DFT results

With HSE06 hybrid DFT, we obtain for Nb on the Si site in zinc blende SiGe (F-43m) (an ordered alloy, charge 0, spin 1/2, about D2d symmetry, nucleus: Ge with 3 Si at 2.39 to 2.40 Å and 1 Nb at 2.54 Å, 2.54 Å from the atom with the most spin, mean of 4 alike) a Voronoi spin population of the atom of 0.004 electrons, a spin-up minus spin-down s occupation in the atom's PAW sphere of -0.005 electrons, a spin-up minus spin-down p occupation in the atom's PAW sphere of -0.018 electrons and a N_d↑ − N_d↓ in the atom's PAW sphere of 0.007 electrons.
Calculations on the band of the Si-H stretch of SiH bonded to three C (the higher in wavenumber of 2 such; 2 modes per cell) beside the reacting site before the step SiH4(g) → SiH3* + H* (at two bonded surface atoms (bare Si and bare C)) on otherwise H-covered 4H-SiC(11-20) (1.1 nm² cell) with DFT (PBEsol) (remark: not checked against measurements; rough, from few k-points) yield a sum of the two in-plane components of the infrared intensity per cell of 140 km/mol.
With HSE06 hybrid DFT, we obtain for a Ga atom (bonded to 4 N at 1.92 to 1.95 Å; 3.8 Å from the defect's centre; 6.2 Å into the GaN from the interface at the Ga face (0001) of GaN) at interstitial H (charge -1; 2.9 Å into the GaN from the interface at the Ga face (0001) of GaN) in a stack of pseudomorphic Al0.25Ga0.75N on GaN(0001) (remark: one small model of the interface; the alloy is an ordered stand-in) a q_Ga (IAO, ground state) of 0.85 e.
With harmonic transition-state theory on optB88-vdW//rev-vdW-DF2, we obtain for the reaction TiCpCl3* + SiCl3* → TiCpCl2* + SiCl4* on Si-terminated C49-TiSi2(021) (axes a < c < b) (remark: the same calculation in rev-vdW-DF2 missed its lab check on barriers; an adsorbed state has a lower form, perhaps behind a barrier; a lower path, on which other bonds change too, may exist) a log10 of the forward rate constant in s⁻¹ at 200 °C, per site at unit coverages of -3.7, a log10 of the forward rate constant in s⁻¹ at 300 °C, per site at unit coverages of -1.0 and a log10 of the forward rate constant in s⁻¹ at 400 °C, per site at unit coverages of 1.0.
Calculations on the Ar–vacancy complex in Ta (Im-3m) (Ar next to 9 Ta) with r2SCAN meta-GGA yield a Bader charge on Ar of -0.36 e and an argon atomic volume V from Bader partitioning of 15.7 Å^3.
With r2SCAN on r2SCAN+rVV10 geometries, we obtain for 2H-WS2 (P63/mmc) with a substitutional Sb_S density of 3.7×10²⁰ cm⁻³ (1% of the S sublattice) (bulk layered crystal, periodic array of neutral dopants, at the undoped r2SCAN+rVV10 lattice, no spin-orbit coupling) (remark: the same calculation in HSE06 missed its lab check) an optical effective mass along c of the undoped host in the rigid-band approximation at the same hole concentration of 0.788 m_e and a hole optical effective mass perpendicular to c from the rigid bands of the pristine host at equal carrier density of 0.679 m_e.
Calculations on a freestanding (0001)-oriented film of wurtzite ZnO (P63mc, 6 cation layers thick) (2×2 cell, with 3 × (Cl⁻ added on the positive face and H⁺ added on the negative face) per 36 Å² cell) with r2SCAN+rVV10 (remark: not checked against measurements; unsure, as the film's gap is nearly or fully closed in r2SCAN+rVV10; includes the effect of the field from its faces' net charge; the bare film is only metastable) yield a HCl uptake energy of the bare film, normalised to the number of charge pairs placed on its faces (negative if favourable) of -2.292 eV.
With harmonic transition-state theory on optB88-vdW//rev-vdW-DF2, we obtain for the reaction CH3CH2OH* → CH3CH2O* + H* on Mo(110) precovered with 10.7 O per nm² (1.12 nm² cell) (remark: the same calculation in rev-vdW-DF2 missed its lab check on clean surfaces' barriers; the layer has a lower arrangement that the search missed; any barrier to entering the layer is left out) a common logarithm of the reaction probability per surface collision from the gas phase at 300 °C, layer blocking not included of 0.0.